ordered Hf₀.₅Zr₀.₅Se₂ in P4̄m2 | r²SCAN | volume: 23.9 Å³ per atom